Computed values

* Pt3SSe3Te2 (Cm): HSE06+D3(BJ) N(E) within ~0.4 eV of EF 0.173 states/eV per atom
* (100) ScHfIr2 surface (I4/mmm), 4.4 Å film: BEEF-vdW electron work function 4.11 eV
* Au3Ag7Zn (P3), neutral Ag vacancy (next to 7 Ag, 2 Au and 2 Zn), 33-atom cell: HSE06 N(E) within ~0.4 eV of EF 0.222 states/eV per atom
* ordered Hf0.75Ti0.25O2 (Immm): SevenNet-l3i5 (machine-learned potential) elastic-constant Debye temperature TD 497.2 K
* RhCoRu2Ni2 (Cm): SOGGA (remark: doubtful: it includes the strain energy of another functional's geometry) alloy formation enthalpy from the Amm2 parent compounds RhCo3Ni2 and RhRu3Ni2 33.41 meV per atom
* Zr2Pt2TeS2Se5 (Pm): r²SCAN+rVV10 mass per unit volume 6.909 g/cm^3, average nearest-neighbor distance 2.582 Å, lattice parameter a 6.448 Å, lattice constant b 3.719 Å, c lattice constant 11.62 Å, conventional unit-cell parameter β 90.02 deg
* (001) Sn2HgS3 surface (I4/mmm), 17.7 Å film: PBEsol electron work function 4.18 eV
* Pb5SSe2Te2 (Imm2): r2SCAN atomic volume 31.1 Å³/atom
* Y2Sc3GaN6 (C2/m), substitutional Zr impurity at the Sc site (ZrSc) (site 1 of 2), 8.33% Zr: r2SCAN lattice parameter a 14.19 Å, lattice constant b 3.273 Å, c lattice constant 6.536 Å, doped-site bond distance d_avg, averaged over the 6 nearest neighbours 2.259 Å, change in cell volume per atom 0.270 %
* WRu4Al3 (I4/mmm): HISS calculated electronic band gap 0.00 eV
* (10-10) Au7Cu2 surface (P-62m), 13.3 Å film: HSE06 (remark: doubtful: it includes the strain energy of another functional's geometry) surface energy 1.05 J m-2
* B4P2AsSb (P-4m2), neutral interstitial P (P_i), 32-atom cell: DD-r²SCANH calculated maximum bandgap in the neighbourhood of the Fermi energy 0.672 eV, calculated gap between the highest occupied and lowest unoccupied levels 0.672 eV, net magnetic moment of the simulation cell (spin only) 1 Bohr magnetons, maximum local spin moment 0.139 Bohr magnetons